compound	space group	theory	average Bader charge of Nd [e]	average Bader charge of N [e]	average Bader charge of S [e]
Nd3NS3	Pnma	r2SCAN	1.94	-1.72	-1.37